LiAsTeO$_6$ (space group #163) was studied in Boltzmann equation in r²SCAN, where its off-diagonal share of the lattice thermal conductivity at 300 K from r2SCAN Boltzmann transport equals 4.22 %, its ratio of maximum to minimum directional lattice thermal conductivity at 300 K from the Boltzmann transport equation with the r2SCAN functional equals 6.10, its lowest directional κ$_L$ at 300 K (r2SCAN, phonon BTE) equals 1.89 W m⁻¹ K⁻¹, its mean relative phonon linewidth at 300 K (r2SCAN) equals 7.7 % and its average lattice thermal conductivity at 300 K (r2SCAN) equals 8.32 W m⁻¹ K⁻¹. Cu6MnTaS8 (space group F-43m) was studied in Boltzmann equation in r²SCAN, where its off-diagonal share of the lattice thermal conductivity at 300 K from r2SCAN Boltzmann transport equals 2.82 % and its mean relative phonon linewidth at 300 K (r2SCAN) equals 2.7 %. Within Boltzmann equation in r²SCAN, InGaO$_3$ II is found to have an off-diagonal share of the lattice thermal conductivity at 300 K from r2SCAN Boltzmann transport of 1.22 %, a ratio of maximum to minimum directional lattice thermal conductivity at 300 K from the Boltzmann transport equation with the r2SCAN functional of 1.09, a lowest directional κ$_L$ at 300 K (r2SCAN, phonon BTE) of 22.00 W m⁻¹ K⁻¹, a mean phonon Γ/ω at 300 K (r2SCAN BTE) of 1.57 %, an isotropic average of the lattice thermal conductivity tensor at 300 K (Boltzmann transport, r2SCAN meta-GGA) of 23.27 W m⁻¹ K⁻¹ and an isotropically averaged lattice contribution to the thermal conductivity for a crystallite size of 20 nm at 300 K (DFT, r2SCAN) of 6.84 W m⁻¹ K⁻¹. Within Boltzmann equation in r²SCAN, ordered Ga$_{1.5}$Al$_{0.5}$O$_3$ (space group #2) is found to have an off-diagonal share of the lattice thermal conductivity at 300 K from r2SCAN Boltzmann transport of 3.00 %, a r2SCAN anisotropy ratio (max/min) of the lattice thermal conductivity κ$_L$ at 300 K of 1.32, a lowest directional κ$_L$ at 300 K (r2SCAN) of 13.25 W m⁻¹ K⁻¹, a mean relative phonon linewidth at 300 K (r2SCAN) of 1.1 % and an isotropic average of the lattice thermal conductivity tensor at 300 K (Boltzmann transport, r2SCAN meta-GGA) of 15.73 W m⁻¹ K⁻¹. Within Boltzmann equation in r²SCAN+rVV10, CrSI (space group #59) is found to have an off-diagonal share of the lattice thermal conductivity at 300 K from r2SCAN Boltzmann transport of 0.55 % and a mean relative phonon linewidth at 300 K (dispersion-corrected r2SCAN) of 0.9 %. Within Boltzmann equation in r²SCAN, double perovskite La$_2$MgPtO$_6$ is found to have an off-diagonal share of the lattice thermal conductivity at 300 K from r2SCAN Boltzmann transport of 7.07 %, a ratio of maximum to minimum directional lattice thermal conductivity at 300 K from the Boltzmann transport equation with the r2SCAN functional of 1.29, a lowest directional κ$_L$ at 300 K (r2SCAN, phonon BTE) of 4.27 W m⁻¹ K⁻¹, a mean phonon Γ/ω at 300 K (r2SCAN BTE) of 2.23 % and an isotropic average of the lattice thermal conductivity tensor at 300 K (Boltzmann transport, r2SCAN meta-GGA) of 5.01 W m⁻¹ K⁻¹. AgGaO2 (space group Pna21) was studied in Boltzmann equation in r²SCAN, where its off-diagonal share of the lattice thermal conductivity at 300 K from r2SCAN Boltzmann transport equals 38.82 %, its ratio of maximum to minimum directional lattice thermal conductivity at 300 K from the Boltzmann transport equation with the r2SCAN functional equals 1.35, its lowest directional κ$_L$ at 300 K (r2SCAN, phonon BTE) equals 0.74 W m⁻¹ K⁻¹, its mean phonon Γ/ω at 300 K (r2SCAN BTE) equals 6.77 % and its isotropic average of the lattice thermal conductivity tensor at 300 K (Boltzmann transport, r2SCAN meta-GGA) equals 0.86 W m⁻¹ K⁻¹. GaAl4Sb5 (space group Imm2) was studied in Boltzmann equation in r²SCAN+rVV10, where its off-diagonal share of the lattice thermal conductivity at 300 K from r2SCAN Boltzmann transport equals 0.46 %, its ratio of maximum to minimum directional lattice thermal conductivity at 300 K from the Boltzmann transport equation with the r2SCAN functional equals 1.28, its lowest directional κ$_L$ at 300 K (r2SCAN, phonon BTE) equals 32.62 W m⁻¹ K⁻¹, its mean phonon Γ/ω at 300 K (r2SCAN BTE) equals 0.32 % and its direction-averaged lattice thermal conductivity κ$_L$ at 300 K from dispersion-corrected r2SCAN equals 37.0 W m⁻¹ K⁻¹. AcN (space group #186) was studied in Boltzmann equation in r²SCAN+rVV10, where its off-diagonal share of the lattice thermal conductivity at 300 K from r2SCAN Boltzmann transport equals 0.26 %, its ratio of maximum to minimum directional lattice thermal conductivity at 300 K from the Boltzmann transport equation with the r2SCAN functional equals 1.34, its lowest directional κ$_L$ at 300 K (r2SCAN, phonon BTE) equals 19.92 W m⁻¹ K⁻¹, its mean phonon Γ/ω at 300 K (r2SCAN BTE) equals 0.89 % and its isotropic average of the lattice thermal conductivity tensor at 300 K (Boltzmann transport, r2SCAN meta-GGA) equals 22.18 W m⁻¹ K⁻¹. Within Boltzmann equation in r²SCAN, arsenopyrite-type RhP$_2$ (space group #14) is found to have an off-diagonal share of the lattice thermal conductivity at 300 K from r2SCAN Boltzmann transport of 0.21 %, a ratio of maximum to minimum directional lattice thermal conductivity at 300 K from the Boltzmann transport equation with the r2SCAN functional of 1.18, a lowest directional κ$_L$ at 300 K (r2SCAN, phonon BTE) of 39.26 W m⁻¹ K⁻¹, a mean phonon Γ/ω at 300 K (r2SCAN BTE) of 0.26 % and an average lattice thermal conductivity at 300 K (r2SCAN) of 43.5 W m⁻¹ K⁻¹. LaP2 (space group Cc) was studied in Boltzmann equation in r²SCAN, where its off-diagonal share of the lattice thermal conductivity at 300 K from r2SCAN Boltzmann transport equals 4.64 %, its ratio of maximum to minimum directional lattice thermal conductivity at 300 K from the Boltzmann transport equation with the r2SCAN functional equals 1.20, its lowest directional κ$_L$ at 300 K (r2SCAN, phonon BTE) equals 2.66 W m⁻¹ K⁻¹, its mean phonon Γ/ω at 300 K (r2SCAN BTE) equals 1.66 % and its isotropic average of the lattice thermal conductivity tensor at 300 K (Boltzmann transport, r2SCAN meta-GGA) equals 2.96 W m⁻¹ K⁻¹. Within Boltzmann equation in r²SCAN+rVV10, NdGaTe$_2$ (space group #11) is found to have an off-diagonal share of the lattice thermal conductivity at 300 K from r2SCAN Boltzmann transport of 13.48 %, a r2SCAN+rVV10 anisotropy ratio (max/min) of the lattice thermal conductivity at 300 K of 1.15, a vdW-corrected r2SCAN phonon thermal conductivity κ$_{ph}$ in the direction of poorest heat conduction at 300 K of 1.13 W m⁻¹ K⁻¹, a mean relative phonon linewidth at 300 K (dispersion-corrected r2SCAN) of 6.3 % and an isotropic average of the lattice thermal conductivity tensor at 300 K (Boltzmann transport, r2SCAN meta-GGA) of 1.22 W m⁻¹ K⁻¹. Within Boltzmann equation in r²SCAN, Sc$_4$In$_2$O$_9$ (space group #165) is found to have an off-diagonal share of the lattice thermal conductivity at 300 K from r2SCAN Boltzmann transport of 6.11 %, a ratio of maximum to minimum directional lattice thermal conductivity at 300 K from the Boltzmann transport equation with the r2SCAN functional of 1.06, a lowest directional κ$_L$ at 300 K (r2SCAN, phonon BTE) of 9.47 W m⁻¹ K⁻¹, a mean phonon Γ/ω at 300 K (r2SCAN BTE) of 1.65 %, an isotropic average of the lattice thermal conductivity tensor at 300 K (Boltzmann transport, r2SCAN meta-GGA) of 9.65 W m⁻¹ K⁻¹ and an isotropically averaged lattice contribution to the thermal conductivity for a crystallite size of 20 nm at 300 K (DFT, r2SCAN) of 2.97 W m⁻¹ K⁻¹. Within Boltzmann equation in r²SCAN+rVV10, Bi$_2$OSe$_2$ (space group #129) is found to have an off-diagonal share of the lattice thermal conductivity at 300 K from r2SCAN Boltzmann transport of 10.00 %, a mean phonon Γ/ω at 300 K (r2SCAN BTE) of 5.70 % and an isotropic average of the lattice thermal conductivity tensor at 300 K (Boltzmann transport, r2SCAN meta-GGA) of 1.84 W m⁻¹ K⁻¹. perovskite LaRhO$_3$ was studied in Boltzmann equation in r²SCAN, where its off-diagonal share of the lattice thermal conductivity at 300 K from r2SCAN Boltzmann transport equals 6.01 %, its ratio of maximum to minimum directional lattice thermal conductivity at 300 K from the Boltzmann transport equation with the r2SCAN functional equals 1.08, its lowest directional κ$_L$ at 300 K (r2SCAN, phonon BTE) equals 5.89 W m⁻¹ K⁻¹, its mean phonon Γ/ω at 300 K (r2SCAN BTE) equals 2.15 % and its average lattice thermal conductivity at 300 K (r2SCAN) equals 6.14 W m⁻¹ K⁻¹. Experimentally, it has a thermal conductivity of 1.5 W/(m K) (GdFeO3 type, polycrystal, 300 K). Zr$_3$Al$_3$N (space group #227) was studied in Boltzmann equation in r²SCAN, where its off-diagonal share of the lattice thermal conductivity at 300 K from r2SCAN Boltzmann transport equals 3.00 % and its mean relative phonon linewidth at 300 K (r2SCAN) equals 0.5 %. CuInSnSe4 (space group I-4) was studied in Boltzmann equation in r²SCAN+rVV10, where its off-diagonal share of the lattice thermal conductivity at 300 K from r2SCAN Boltzmann transport equals 1.50 %, its ratio of maximum to minimum directional lattice thermal conductivity at 300 K from the Boltzmann transport equation with the r2SCAN functional equals 1.40, its lowest directional κ$_L$ at 300 K (r2SCAN, phonon BTE) equals 3.44 W m⁻¹ K⁻¹, its mean phonon Γ/ω at 300 K (r2SCAN BTE) equals 1.31 %, its isotropic average of the lattice thermal conductivity tensor at 300 K (Boltzmann transport, r2SCAN meta-GGA) equals 3.90 W m⁻¹ K⁻¹ and its direction-averaged lattice thermal conductivity κ$_L$ for 20 nm grains at 300 K from dispersion-corrected r2SCAN equals 1.16 W m⁻¹ K⁻¹. Within Boltzmann equation in r²SCAN, orthorhombic ZnSiN$_2$ is found to have an off-diagonal share of the lattice thermal conductivity at 300 K from r2SCAN Boltzmann transport of 0.41 %, a ratio of maximum to minimum directional lattice thermal conductivity at 300 K from the Boltzmann transport equation with the r2SCAN functional of 1.25, a lowest directional κ$_L$ at 300 K (r2SCAN, phonon BTE) of 49.51 W m⁻¹ K⁻¹, a mean phonon Γ/ω at 300 K (r2SCAN BTE) of 0.76 % and an isotropic average of the lattice thermal conductivity tensor at 300 K (Boltzmann transport, r2SCAN meta-GGA) of 54.62 W m⁻¹ K⁻¹. Within Boltzmann equation in r²SCAN, Sr3Ga3TaSi2O14 (space group P321) is found to have an off-diagonal share of the lattice thermal conductivity at 300 K from r2SCAN Boltzmann transport of 26.17 %, a r2SCAN anisotropy ratio (max/min) of the lattice thermal conductivity κ$_L$ at 300 K of 1.66, a lowest directional κ$_L$ at 300 K (r2SCAN) of 1.44 W m⁻¹ K⁻¹, a mean relative phonon linewidth at 300 K (r2SCAN) of 2.9 % and an isotropic average of the lattice thermal conductivity tensor at 300 K (Boltzmann transport, r2SCAN meta-GGA) of 1.76 W m⁻¹ K⁻¹. ordered CdSnSb$_{1.5}$P$_{0.5}$ (space group #5) was studied in Boltzmann equation in r²SCAN+rVV10, where its off-diagonal share of the lattice thermal conductivity at 300 K from r2SCAN Boltzmann transport equals 1.38 % and its mean relative phonon linewidth at 300 K (dispersion-corrected r2SCAN) equals 1.6 %. ZrPdSn (space group F-43m) was studied in Boltzmann equation in r²SCAN, where its off-diagonal share of the lattice thermal conductivity at 300 K from r2SCAN Boltzmann transport equals 0.35 %, its ratio of maximum to minimum directional lattice thermal conductivity at 300 K from the Boltzmann transport equation with the r2SCAN functional equals 1.00, its lowest directional κ$_L$ at 300 K (r2SCAN, phonon BTE) equals 15.15 W m⁻¹ K⁻¹, its mean relative phonon linewidth at 300 K (r2SCAN) equals 0.4 % and its isotropic average of the lattice thermal conductivity tensor at 300 K (Boltzmann transport, r2SCAN meta-GGA) equals 15.15 W m⁻¹ K⁻¹. Within Boltzmann equation in r²SCAN+rVV10, InAl$_2$P$_3$ (space group #9) is found to have an off-diagonal share of the lattice thermal conductivity at 300 K from r2SCAN Boltzmann transport of 0.47 %, a ratio of maximum to minimum directional lattice thermal conductivity at 300 K from the Boltzmann transport equation with the r2SCAN functional of 1.20, a lowest directional κ$_L$ at 300 K (r2SCAN, phonon BTE) of 22.31 W m⁻¹ K⁻¹, a mean phonon Γ/ω at 300 K (r2SCAN BTE) of 0.50 % and a direction-averaged lattice thermal conductivity κ$_L$ at 300 K from dispersion-corrected r2SCAN of 24.8 W m⁻¹ K⁻¹. Zn$_2$ZrO$_4$ (space group #12) was studied in Boltzmann equation in r²SCAN, where its off-diagonal share of the lattice thermal conductivity at 300 K from r2SCAN Boltzmann transport equals 2.82 %, its ratio of maximum to minimum directional lattice thermal conductivity at 300 K from the Boltzmann transport equation with the r2SCAN functional equals 1.76, its lowest directional κ$_L$ at 300 K (r2SCAN) equals 7.70 W m⁻¹ K⁻¹, its mean phonon Γ/ω at 300 K (r2SCAN BTE) equals 2.50 % and its isotropic average of the lattice thermal conductivity tensor at 300 K (Boltzmann transport, r2SCAN meta-GGA) equals 11.08 W m⁻¹ K⁻¹. Within Boltzmann equation in r²SCAN, In2(CN2)3 (space group R-3c) is found to have an off-diagonal share of the lattice thermal conductivity at 300 K from r2SCAN Boltzmann transport of 9.52 %, a ratio of maximum to minimum directional lattice thermal conductivity at 300 K from the Boltzmann transport equation with the r2SCAN functional of 2.00, a lowest directional κ$_L$ at 300 K (r2SCAN, phonon BTE) of 3.34 W m⁻¹ K⁻¹, a mean phonon Γ/ω at 300 K (r2SCAN BTE) of 2.51 %, an isotropic average of the lattice thermal conductivity tensor at 300 K (Boltzmann transport, r2SCAN meta-GGA) of 4.45 W m⁻¹ K⁻¹ and an isotropically averaged lattice contribution to the thermal conductivity for a crystallite size of 20 nm at 300 K (DFT, r2SCAN) of 2.3 W m⁻¹ K⁻¹.